DFT results

Q: What does r2SCAN+rVV10 give for monoclinic IrPt$_2$Se$_6$ (C2/m, monoclinic)?
A: The ε$_1$ at 633 nm is 12 and the imaginary part of the dielectric function at 633 nm is 12.

Q: What does DFT (r2SCAN) give for orthorhombic BCrV (Cmcm, orthorhombic)?
A: The ε$_1$ at 633 nm is 9.4 and the imaginary part of the dielectric function at 633 nm is 34.

Q: What does DFT (r2SCAN) give for trigonal Al$_8$La$_3$Sr (P3m1, trigonal)?
A: The ε$_1$ at 633 nm is -3.9 and the imaginary part of the dielectric function at 633 nm is 27.

Task: estimate the DFT (r2SCAN) result for cubic AlMgNiRh (F-43m, cubic).
Answer: ε$_1$ at 633 nm -4.7 and imaginary part of the dielectric function at 633 nm 15

Task: estimate the DFT (r2SCAN) result for cubic Co$_4$S$_8$Zn (F-43m, cubic).
Answer: ε$_1$ at 633 nm 7.3 and imaginary part of the dielectric function at 633 nm 11

Task: estimate the DFT (r2SCAN) result for RhAg7 (Fm-3m).
Answer: ε$_1$ at 633 nm -21 and imaginary part of the dielectric function at 633 nm 22

Task: estimate the DFT (r2SCAN) result for orthorhombic AlAu$_3$Sr$_4$ (Pmm2, orthorhombic).
Answer: ε$_1$ at 633 nm -5.8 and imaginary part of the dielectric function at 633 nm 7.1

Q: What does DFT (r2SCAN) give for tetragonal CrRu$_4$Ti$_5$ (P4/mmm, tetragonal)?
A: The ε$_1$ at 633 nm is 23 and the imaginary part of the dielectric function at 633 nm is 35.

Q: What does DFT (r2SCAN) give for La6Ru2Zn (C2/m)?
A: The ε$_1$ at 633 nm is -4.0 and the imaginary part of the dielectric function at 633 nm is 22.

Task: estimate the DFT (r2SCAN) result for Y3Ni3Ga8 (C2/m).
Answer: ε$_1$ at 633 nm -2.0 and imaginary part of the dielectric function at 633 nm 23

Task: estimate the DFT (r2SCAN) result for orthorhombic Au$_3$Ba$_2$Bi (Fmmm, orthorhombic).
Answer: ε$_1$ at 633 nm -0.88 and imaginary part of the dielectric function at 633 nm 11

Q: What does DFT (r2SCAN) give for tetragonal AuHfZr$_2$ (P4mm, tetragonal)?
A: The ε$_1$ at 633 nm is -9.2 and the imaginary part of the dielectric function at 633 nm is 29.

Q: What does DFT (r2SCAN) give for tetragonal BaGaGeZn$_2$ (I4mm, tetragonal)?
A: The ε$_1$ at 633 nm is 5.4 and the imaginary part of the dielectric function at 633 nm is 17.

Q: What does DFT (r2SCAN) give for tetragonal AuPt$_2$Sc$_3$ (P4/mmm, tetragonal)?
A: The ε$_1$ at 633 nm is -5.7 and the imaginary part of the dielectric function at 633 nm is 5.8.

Task: estimate the DFT (r2SCAN) result for tetragonal Co$_2$Ta$_2$Zn (P4/mbm, tetragonal).
Answer: ε$_1$ at 633 nm 11 and imaginary part of the dielectric function at 633 nm 23

Q: What does DFT (r2SCAN) give for Zr2SbS (R3m)?
A: The ε$_1$ at 633 nm is 3.6 and the imaginary part of the dielectric function at 633 nm is 23.

Q: What does DFT (r2SCAN) give for cubic AlNbTiV (F-43m, cubic)?
A: The ε$_1$ at 633 nm is 6.7 and the imaginary part of the dielectric function at 633 nm is 32.

Task: estimate the DFT (r2SCAN) result for cubic Au$_4$BiSb (F-43m, cubic).
Answer: ε$_1$ at 633 nm 6.2 and imaginary part of the dielectric function at 633 nm 21

Task: estimate the DFT (r2SCAN) result for Ba2LaAg3O6 (P4/mmm).
Answer: ε$_1$ at 633 nm 2.3 and imaginary part of the dielectric function at 633 nm 1.2

Task: estimate the DFT (r2SCAN) result for tetragonal Cu$_4$Zn$_8$Zr (I4/mmm, tetragonal).
Answer: ε$_1$ at 633 nm -10 and imaginary part of the dielectric function at 633 nm 15

Task: estimate the DFT (r2SCAN) result for rhombohedral AuNSc$_3$ (R-3c, rhombohedral).
Answer: ε$_1$ at 633 nm 5.6 and imaginary part of the dielectric function at 633 nm 10

Q: What does DFT (r2SCAN) give for monoclinic Au$_4$Ba$_3$Ga$_2$ (C2/m, monoclinic)?
A: The ε$_1$ at 633 nm is -8.5 and the imaginary part of the dielectric function at 633 nm is 11.

Q: What does DFT (r2SCAN) give for C14 LuTc$_2$?
A: The ε$_1$ at 633 nm is -9.9 and the imaginary part of the dielectric function at 633 nm is 31.

Task: estimate the DFT (r2SCAN) result for YNiIn2 (Cmcm).
Answer: ε$_1$ at 633 nm -0.36 and imaginary part of the dielectric function at 633 nm 19